Computed values

Formula  Space group  Theory  Remark  Heat of formation [eV atom⁻¹]  experiment
MoAu4  R-3m  RPA@r2SCAN  -  0.1  -
Cu2HfSTe2  C2/m  DFT (r2SCAN)  -  -0.7  -
Sn3Ge  C2/m  DFT (r2SCAN)  -  0.1  -
KNaSe6At2  R3  PET-MAD-S 1.6 (machine-learned potential)  -  -0.3  -
NiCuGaAl  F-43m  RPA@r2SCAN  -  -0.3  -
TaMo3CN  Cm  DFT (PBEsol)  -  -0.3  -
CuGaSnTe4  I-4  DFT (LDA)  -  -0.2  -
CdTiSeO6  P312  DFT (r2SCAN)  -  -1.7  -
Ti2PtRe  P4/mmm  MS-PBEl  -  -0.8  -
In2S2Se  R-3m  SG4  doubtful: it includes the strain energy of another functional's geometry  -0.5  -
Cd2Sn2ZnSe5  R3m  revTPSS  doubtful: it includes the strain energy of another functional's geometry  -0.4  -
Cu2B2S3Se  C2  DFT (LDA)  doubtful: it includes the strain energy of another functional's geometry  -0.4  -
Mg2C3  Pnnm  rMS-RPBEl  -  0.1  formation enthalpy = 79.5 kJ/mol, or 0.165 eV/atom (298 K)
Lu3AuO6  P-1  rev-vdW-DF2  doubtful: it includes the strain energy of another functional's geometry  -2.9  -
HfTa3C4  Pm-3m  rSCAN  -  -0.9  -
Ga5AlN6  P3m1  PET-OMAD-S+D3(BJ) (machine-learned potential)  -  -0.8  -
Li2AgAuTiS4  I222  SG4  doubtful: it includes the strain energy of another functional's geometry  -0.8  -
ScZnGaAl  Pmmm  MACE-MPA-0 (machine-learned potential)  -  -0.4  -
Na2SnZrTe4  P2/m  DFT (LDA)  -  -0.8  -
Sc2SnP  Cmcm  mBEEF  doubtful: it includes the strain energy of another functional's geometry  -1.1  -
Li2SnSSe2  Imm2  MS0  -  -0.9  -
Ga3B2NP4  R3m  DFT (r2SCAN)  -  -0.2  -
Cr5Pt  Cmmm  DFT (r2SCAN)  doubtful  -0.1  -
La6P4SeS  C2/m  SevenNet-0 (machine-learned potential)  -  -1.8  -